{"compound": "In5Sc3", "space_group": "No. 65", "method": "rev-vdW-DF2", "density of states within about 0.4 eV of the Fermi energy [states/eV per atom]": 0.650}
{"compound": "L12 Rh3Nb", "system": "Na-for-Nb substitution, 12.5% Na-doped", "method": "DFT-r2SCAN", "density of states within about 0.4 eV of the Fermi energy [states/eV per atom]": 0.676}